Calculated properties

formula, symmetry, case, theory, "near-Fermi-level density of states (DOS, window half-width ≈ 0.2 eV) [states/eV per atom]"
hexagonal SnCa2, No. 194, cell parameters taken from Ca2Ge, PBE, 0.096
Sc4Ru2InAl, Pmmm, -, LAK, 0.321